compound, functional, remark, reaction energy with each species adsorbed separately [eV]
"cleavage of hydrogen from surface-bound CH3CH, with CH2CH and H both staying adsorbed, on tetragonal MoSi2(112) terminated by silicon", optB88-vdW//rev-vdW-DF2, not checked against measurements, -0.01